Calculated properties

formula & symmetry & functional & unit cell dimension a [angstrom] & b-axis lattice constant [angstrom] & cell parameter along the c axis [angstrom] \\
\hline
Ti5Nb5Mo2 & C2/m & r2SCAN & 9.710 & 4.612 & 9.830 \\